Simulation summary

[DFT-HSE06] Hf5Sn2Te3Se9 (Pm): calculated energy band gap = 0.90 eV